With HSE, we obtain for Ga10AlInSb8As4 (P1) (remark: doubtful: it includes the strain energy of another functional's geometry) a formation energy referenced to the Cm phases of Ga5AlSb4As2 and Ga5InSb4As2 of -0.279 meV/atom.